[MS-PBEl] monoclinic Ag2Al2S3Te in #5, +1.6% [001] uniaxial strain, lateral dimensions fixed: m_e* = 0.21 mₑ
[AM05] InAlPAs in Pmm2, at 3 GPa: m_e* = 0.30 mₑ
[r²SCAN] rhombohedral Rb2KAu3Bi2 in #166: m_e* = 0.32 mₑ
[r2SCAN+D3(BJ)] C6Cl2N2S4 in P21/c, at 2 GPa: m_e* = 1.15 mₑ
[PBEsol] orthorhombic Nb2MoO8 in #35, under biaxial strain of +3% in the (001) plane: m_e* = 0.73 mₑ
[HISS] orthorhombic C14H8Se2 in #61, under 2 GPa: m_e* = 1.53 mₑ
[r2SCAN+D3(BJ)] triclinic C18H4F4N4S4 in #2, under 3 GPa (remark: doubtful): m_e* = 1.48 mₑ
[r²SCAN] SiSn in P3m1: m_e* = 0.14 mₑ
[LDA] trigonal InSbSSe2 in #156, -0.5% axial strain in the [11-20] direction: m_e* = 0.18 mₑ
[PBEsol] monoclinic La3Al15Zr5O37 in #9 (remark: doubtful: the cell isn't fully relaxed): m_e* = 3.50 mₑ
[r²SCAN] orthorhombic Cs2TlI3 in #71: m_e* = 0.56 mₑ
[LDA] monoclinic GeSi13 in #8 (remark: doubtful): m_e* = 0.25 mₑ
[r²SCAN] monoclinic Ag2ZnSiSSe3 in #8, under biaxial strain of +1.2% in the (001) plane: m_e* = 0.15 mₑ
[r²SCAN] trigonal MgZn3S3Te in #156, under +4.5% shear between [0001] and [1-100]: m_e* = 0.21 mₑ
[HSE06+D3] CO2 in Pbcn: m_e* = 0.71 mₑ
[r2SCAN+rVV10+SOC] monoclinic C10H10Cl4N2Pt in #12, under 1.5 GPa: m_e* = 2.33 mₑ
[SCAN] CaAs2O4 in I4/mmm: m_e* = 0.27 mₑ
[rVV10] SiCl2F3I in Cmce: m_e* = 1.33 mₑ
[PBEsol+U] monoclinic Cu2InAlO4 in #10, under biaxial strain of -0.5% in the (100) plane: m_e* = 0.48 mₑ
[SCAN+rVV10] tetragonal BaInAlO4 in #107: m_e* = 0.31 mₑ
[HSE06] CsRbLi2Cd2Te4 in C222: m_e* = 0.19 mₑ
[PBEsol] tetragonal Ga4C2SSe in #82, in the unit cell of Al4C2SSe: m_e* = 0.31 mₑ
[r²SCAN] tetragonal ScPb2TaO6 in #87: m_e* = 0.31 mₑ
[HSE06+D3] triclinic C4H5N3O2 in #1, -1% axial strain in the [010] direction (remark: doubtful): m_e* = 2.56 mₑ
[PBEsol] Na2ScInCl6 in R3, +0.75% uniaxial strain along [1-100] (remark: doubtful): m_e* = 4.95 mₑ
[HLE17] orthorhombic Zn2SeS in #26: m_e* = 0.20 mₑ
[r²SCAN] tetragonal MgAg2SiTe4 in #121, -1% axial strain in the [110] direction: m_e* = 0.15 mₑ
[PBEsol] tetragonal PbBeSTe in #119: m_e* = 0.40 mₑ
[r²SCAN] orthorhombic tellurium dioxide in #46, under +4.5% shear between [001] and [100]: m_e* = 0.56 mₑ
[PBEsol] monoclinic C13H11Br2N2Sb in #8 (remark: doubtful): m_e* = 3.35 mₑ
[rVV10] monoclinic C6H12 in #14, under 2 GPa: m_e* = 1.42 mₑ
[MN15-L] Ac2HfN2S2 in I4/mmm, +3% uniaxial strain along [001]: m_e* = 0.41 mₑ